Computed values

HSE06 run on Cd2 S3 Se1 Sn1 [#8] (remark: doubtful: it includes the strain energy of another functional's geometry) finished: mixing energy relative to Cd2SnSe4 and Cd2SnS4 in the I-42m structure = 1.374 meV atom⁻¹